Simulation summary

Formula & Space group & Functional & Remark & Magnetic moment per atom [μB/atom] \\
\hline
KNa$_{2}$As & No. 225 & DFT (r2SCAN) & - & 0.0 \\
LiCoSbO$_{4}$ & No. 12 & DFT (r2SCAN) & - & 0.0 \\
NaSbTe$_{2}$ & No. 166 & HSE06+D3 & - & 0.0 \\
NaPuBi2 & P4/mmm & hybrid DFT (HSE06) & - & 1.5 \\
Cl$_{2}$O & No. 141 & DFT (r2SCAN) & - & 0.0 \\
RbLuHfO$_{4}$ & No. 62 & HSEsol & - & 0.0 \\
Rb$_{3}$TlF$_{6}$ & No. 139 & DFT (r2SCAN) & - & 0.0 \\
TlAgSe & No. 194 & r²SCAN+rVV10 & - & 0.0 \\
Mn$_{3}$V$_{3}$O$_{10}$ & No. 2 & r²SCAN+U & the magnetic order is undecided & 0.0 \\
LuPdPb & No. 189 & DFT (r2SCAN) & - & 0.0 \\
Sc$_{2}$Co$_{17}$ & No. 166 & DFT-PBE & - & 1.3 \\
MgTe$_{2}$ & No. 58 & DFT (r2SCAN) & - & 0.0 \\